Crystal	Symmetry	Case	Functional	Remark	Surface energy [J/m2]
Y2ZrZn3	P-3m1	(10-10) surface, 12.6 Å film	r2SCAN meta-GGA	-	1.36
Au2Al	No. 225	(110) facet, 17.0 Å thick film	HSE06 hybrid DFT	doubtful: it includes the strain energy of another functional's geometry	0.85
AgInSe2 (silver indium selenide)	No. 156	(11-20) facet, 6.4 Å thick film	DFT-LDA	doubtful: it includes the strain energy of another functional's geometry	0.34
ScZrIn	No. 194	(10-10) facet, 17.3 Å thick film	HSEsol+SOC	doubtful: it includes the strain energy of another functional's geometry	1.51